DFT results

ordered W0.5Mo0.5Se0.25S1.75 [No. 8] (+1% equibiaxial strain in (100)) was studied in PBE+D3(BJ), where its longest W bond length in the first coordination shell equals 2.535 angstrom and its ε_⊥ (normal to the (100) plane) equals -0.342 %.